Simulation summary

transition-state theory on HSE06-D3(BJ)//r2SCAN+rVV10 run on hydroxylated α-cristobalite SiO2(101) with 4.9 single silanols per nm², etch step (*CH2)(*O)2SiF + HF(g) + H2O(g) → (*O)2SiF2 + *CH3 + H2O(g) (HF breaking the Si-C back bond, with H2O as the proton's relay; CH2 in place of one of the site's O neighbours), 1.63 nm² cell (remark: r2SCAN+rVV10 missed its lab check on barriers) finished: log10 of the rate constant of crossing the barrier in s⁻¹ (from the adsorbed state, 25 °C) = -26.7, log10 of the rate constant of crossing the barrier in s⁻¹ (from the adsorbed state, 250 °C) = -10.3, log10 of the rate constant of crossing the barrier in s⁻¹ (from the adsorbed state, 600 °C) = -1.5
transition-state theory on HSE06-D3(BJ)//r2SCAN+rVV10 run on otherwise clean 2×1-reconstructed Si(001) under an in-plane strain of −1.5%, reaction H* + H* → H2(g) (recombinative desorption) at the two atoms of one dimer (Si-H and Si-H), 2.29 nm² cell (remark: r2SCAN+rVV10 missed its lab check on barriers) finished: log10 of the rate constant of crossing the barrier in s⁻¹ (400 °C) = -4.2, log10 of the rate constant of crossing the barrier in s⁻¹ (600 °C) = -0.1, log10 of the rate constant of crossing the barrier in s⁻¹ (800 °C) = 2.4, log10 of the rate constant of crossing the barrier in s⁻¹ (1000 °C) = 4.2
transition-state theory on rev-vdW-DF2//r2SCAN+rVV10 run on H-terminated Ge(111) (one H per surface Ge atom), etch step (*Ge)3GeF + HF(g) + HF(g) → (*Ge)2GeF2 + *GeH + HF(g) (HF breaking the Ge-Ge back bond, with a second HF as the proton's relay), 1.25 nm² cell (remark: r2SCAN+rVV10 missed its lab check on barriers) finished: log10 of the rate constant of crossing the barrier in s⁻¹ (from the adsorbed state, 25 °C) = -20.1, log10 of the rate constant of crossing the barrier in s⁻¹ (from the adsorbed state, 250 °C) = -6.2, log10 of the rate constant of crossing the barrier in s⁻¹ (from the adsorbed state, 600 °C) = 1.1
transition-state theory on rev-vdW-DF2//r2SCAN+rVV10 run on bare m-HfO2(-111) surface, ligand transfer O* + MoF6 → O-MoF5* + F*, which hands F to a top Hf atom (originally bonded to 6 O), 1.31 nm² cell (remark: not checked against measurements; a higher saddle may lie on the way) finished: log10 of the rate constant of crossing the barrier in s⁻¹ (from the adsorbed state, 150 °C) = 10.8, log10 of the rate constant of crossing the barrier in s⁻¹ (from the adsorbed state, 250 °C) = 11.2, log10 of the rate constant of crossing the barrier in s⁻¹ (from the adsorbed state, 350 °C) = 11.4
transition-state theory on rev-vdW-DF2//r2SCAN+rVV10 run on otherwise clean Si(001)-(2×1) with one subsurface Sb atom directly below the reaction site, reaction Cl* + H* → HCl(g) (recombinative desorption) at neighbouring atoms of two dimers in one row (Si-Cl and Si-H), 2.36 nm² cell (remark: r2SCAN+rVV10 missed its lab check on barriers; the products lie above the transition state; the saddle may be that of another motion) finished: log10 of the rate constant of crossing the barrier in s⁻¹ (400 °C) = -3.1, log10 of the rate constant of crossing the barrier in s⁻¹ (600 °C) = 0.7, log10 of the rate constant of crossing the barrier in s⁻¹ (800 °C) = 3.2, log10 of the rate constant of crossing the barrier in s⁻¹ (1000 °C) = 4.8
transition-state theory on rev-vdW-DF2//r2SCAN+rVV10 run on pristine amorphous InGaZnO4, etch step Br2(g) → Br (on 1 In and 1 Zn) + Br (on 1 O) (Br2 breaking its Br-Br bond), 1.16 nm² cell (remark: not checked against measurements; a lower path may exist; one patch of a glass that a learned potential made) finished: log10 of the rate constant of crossing the barrier in s⁻¹ (from an intermediate, 25 °C) = 6.8, log10 of the rate constant of crossing the barrier in s⁻¹ (from an intermediate, 250 °C) = 9.2, log10 of the rate constant of crossing the barrier in s⁻¹ (from an intermediate, 600 °C) = 10.4
transition-state theory on RPBE//r2SCAN+rVV10 run on hydrogen-covered silicon (001)-2×1 surface with a single subsurface tin atom immediately under the reacting site, reaction H* + H* → H2(g) (recombinative desorption) at the two atoms of one dimer (Si-H and Si-H), 2.36 nm² cell (remark: r2SCAN+rVV10 missed its lab check on barriers) finished: log10 of the rate constant of crossing the barrier in s⁻¹ (400 °C) = -4.4, log10 of the rate constant of crossing the barrier in s⁻¹ (600 °C) = -0.3, log10 of the rate constant of crossing the barrier in s⁻¹ (800 °C) = 2.3, log10 of the rate constant of crossing the barrier in s⁻¹ (1000 °C) = 4.1
transition-state theory on ωB97M-V//r2SCAN+rVV10 run on Cl-covered Si(001)-2×1, reaction GeH2(g) + Cl* → GeH2Cl* (insertion in a surface bond) at a surface Ge atom next to Ge, 2.36 nm² cell (remark: not checked against measurements; a barrierless path may exist) finished: log10 of the rate constant of crossing the barrier in s⁻¹ (from the adsorbed state, 800 °C) = 11.8, log10 of the rate constant of crossing the barrier in s⁻¹ (from the adsorbed state, 1000 °C) = 11.9
transition-state theory on rev-vdW-DF2//r2SCAN+rVV10 run on H-passivated Si0.75Ge0.25(001)-(2×1) strained to the Si lattice constant (−1.0%), reaction Si3H8(g) + H* → SiH3* + Si2H6(g) (exchange with a surface group; the molecule's Si atom gives one of its own H atoms to the leaving group, and takes the surface's) at a surface Si atom, 2.36 nm² cell (remark: not checked against measurements; one random arrangement of the alloy) finished: log10 of the rate constant of crossing the barrier in s⁻¹ (from the adsorbed state, 800 °C) = 5.0, log10 of the rate constant of crossing the barrier in s⁻¹ (from the adsorbed state, 1000 °C) = 6.3
transition-state theory on r2SCAN+rVV10 run on β-phase Ga2O3(010) surface after hydroxylation, with areal densities of 5.8 nm⁻² for terminal OH and 5.8 nm⁻² for bridging OH, reaction O-H* + MgCp2 → O-Mg(C5H5)* + CpH (first ligand exchange), 1.37 nm² cell (remark: this method missed its lab check on barriers; a higher saddle may lie on the way; the products lie above the transition state) finished: log10 of the rate constant of crossing the barrier in s⁻¹ (from the adsorbed state, 100 °C) = 10.7, log10 of the rate constant of crossing the barrier in s⁻¹ (from the adsorbed state, 200 °C) = 11.1, log10 of the rate constant of crossing the barrier in s⁻¹ (from the adsorbed state, 300 °C) = 11.3, log10 of the rate constant of crossing the barrier in s⁻¹ (from the adsorbed state, 400 °C) = 11.5
transition-state theory on rev-vdW-DF2//r2SCAN+rVV10 run on Rh(111) with 4.0 F per nm² on its terrace, etch step *RhF3 + *F → RhF4(g) (the Rh is an adatom, and takes F from the terrace), 0.99 nm² cell (remark: not checked against measurements; a higher saddle may lie on the way; its electronic state is in doubt; r2SCAN+rVV10's magnetism here may be an artefact; the products lie above the transition state) finished: log10 of the rate constant of crossing the barrier in s⁻¹ (25 °C) = 6.1, log10 of the rate constant of crossing the barrier in s⁻¹ (250 °C) = 8.9, log10 of the rate constant of crossing the barrier in s⁻¹ (600 °C) = 10.4
transition-state theory on r2SCAN+rVV10 run on adsorbate-free Si(001)-(2×1), reaction SiH3CH3(g) → SiH2CH3* + H* (dissociative adsorption; SiH2CH3 goes to the C atom and H to the Si atom) at the two atoms of one dimer (bare Si and bare C), 2.36 nm² cell (remark: this method missed its lab check on barriers) finished: log10 of the rate constant of crossing the barrier in s⁻¹ (from the adsorbed state, 800 °C) = 11.4, log10 of the rate constant of crossing the barrier in s⁻¹ (from the adsorbed state, 1000 °C) = 11.4
transition-state theory on r2SCAN+rVV10 run on otherwise clean Si(001)-2×1 with one P atom at the nearest like top-layer site not bonded to the site, reaction SiH2* → SiH* + H* (decomposition of an adsorbed fragment; the group's H moves to a surface Si atom that is bonded to its site) bridging neighbouring atoms of two dimers in one row (Si and Si), 2.36 nm² cell (remark: this method missed its lab check on barriers) finished: log10 of the rate constant of crossing the barrier in s⁻¹ (400 °C) = 6.0, log10 of the rate constant of crossing the barrier in s⁻¹ (600 °C) = 7.7, log10 of the rate constant of crossing the barrier in s⁻¹ (800 °C) = 8.8, log10 of the rate constant of crossing the barrier in s⁻¹ (1000 °C) = 9.5
transition-state theory on rev-vdW-DF2//r2SCAN+rVV10 run on clean α-Al2O3(0001) surface, reaction HfCl3* → HfCl2* + Cl* (further dissociation; following HfCl4 → HfCl3* + Cl*; the grafted Hf is bonded to three O of the surface), 1.37 nm² cell (remark: not checked against measurements; a lower path may exist) finished: log10 of the rate constant of crossing the barrier in s⁻¹ (from the start of the path, 100 °C) = -16.9, log10 of the rate constant of crossing the barrier in s⁻¹ (from the start of the path, 200 °C) = -10.7, log10 of the rate constant of crossing the barrier in s⁻¹ (from the start of the path, 300 °C) = -6.6, log10 of the rate constant of crossing the barrier in s⁻¹ (from the start of the path, 400 °C) = -3.7
transition-state theory on r2SCAN+rVV10 run on clean Ru(0001), reaction Hf(NMe2)4 → Hf(NMe2)3* + NMe2* (dissociative adsorption), 1.01 nm² cell (remark: this method missed its lab check on barriers; crowded by its periodic images) finished: log10 of the rate constant of crossing the barrier in s⁻¹ (from the adsorbed state, 100 °C) = 3.8, log10 of the rate constant of crossing the barrier in s⁻¹ (from the adsorbed state, 200 °C) = 5.7, log10 of the rate constant of crossing the barrier in s⁻¹ (from the adsorbed state, 300 °C) = 7.0, log10 of the rate constant of crossing the barrier in s⁻¹ (from the adsorbed state, 400 °C) = 7.9
transition-state theory on rev-vdW-DF2//r2SCAN+rVV10 run on Ge(001)-(2×1) with no spectator adsorbates around the reaction site, reaction PH2* → PH* + H* (decomposition of an adsorbed fragment; the group's H moves to a surface Ge atom that is three or more bonds from its site, and its P atom bonds to a surface Sn atom that is bonded to its site) at the two atoms of one dimer (Ge-PH2 and Sn-H), 2.56 nm² cell (remark: r2SCAN+rVV10 missed its lab check on barriers) finished: log10 of the rate constant of crossing the barrier in s⁻¹ (300 °C) = -5.4, log10 of the rate constant of crossing the barrier in s⁻¹ (400 °C) = -2.7, log10 of the rate constant of crossing the barrier in s⁻¹ (500 °C) = -0.7